First-principles data

| Compound | Symmetry | Method | Remark | Result | measured |
|---|---|---|---|---|---|
| rock-salt silver bromide | - | MACE-MPA-0 (machine-learned potential) | - | K_0 42 GPa | bulk modulus = 40.5 GPa |
| Pd-Ni compound PdNi3 | Fm-3m, No. 225 | GGA-PBEsol | without LO-TO splitting | maximum zone-center phonon frequency (no LO-TO splitting) 244 cm-1 | - |